Simulation summary

CrSeBr, Sb at the Se position in a sheet, 1 in 12
functional: PBEsol
substitution energy: 2.11 eV

r-TiAl2, Sb at the Ti position, 1 in 8
functional: MS-PBEl
remark: doubtful: it includes the strain energy of another functional's geometry
substitution energy: 2.34 eV

indium gallium antimonide In5Ga2Sb7 (space group I-4m2), Bi at the Sb position (site 3 of 4), 1 in 14
functional: r²SCAN+SOC
remark: doubtful: it includes the strain energy of another functional's geometry
substitution energy: 0.44 eV

PtS (space group P42/m), Na substituting for Pt (site 1 of 3), 1 in 16
functional: r2SCAN
substitution energy: 0.48 eV

CaLa2Se4 (space group I-42d), I substituting for Se, 1 in 16
functional: r²SCAN+D3(BJ)
substitution energy: 1.77 eV

tungsten arsenide WAs2 (space group C2/m), Br at the As position (6-fold site), 1 in 24
functional: LDA
remark: doubtful: it includes the strain energy of another functional's geometry
substitution energy: 1.76 eV

rhombohedral Al4C3, Bi at the Al position (site 1 of 2), 1 in 28
functional: r2SCAN
substitution energy: 7.59 eV

SrIn6Ga2 (space group P4/mmm), Ge substituting for Ga, 1 in 8
functional: HSE06
substitution energy: 0.16 eV